Cu4As (I4/m), +1.2% uniaxial strain along [110]; PET-OMAD-S (machine-learned potential) (remark: without LO-TO splitting); highest phonon wavenumber at q = 0 (without LO–TO splitting): 197 cm-1